A C atom (bonded to 3 H and Ga; one of 3 alike) of intact adsorbed GaMe3 on amorphous Si3N4 terminated with 4.3 F and 4.3 NH per nm² (coverage = 0.86/nm2) was studied in r²SCAN+rVV10 (remark: one small patch, and a learned potential made the glass; the surface is metastable, as it has a lower form), where its shortest bond length C-H equals 1.09 Å, its longest bond length C-H equals 1.10 Å, its bond length C-Ga equals 1.98 Å and its height above the adsorbate-free surface's top heavy atom equals 1.6 Å. A C atom (bonded to 3 H and N) of intact adsorbed HNEtMe on non-crystalline HfO2 carrying 6.7 OH per nm² of surface (coverage = 0.84/nm2) was studied in r²SCAN+rVV10 (remark: one small patch, and a learned potential made the glass), where its shortest bond length C-H equals 1.09 Å, its longest bond length C-H equals 1.10 Å, its bond length C-N equals 1.47 Å and its height above the adsorbate-free surface's top heavy atom equals -1.2 Å.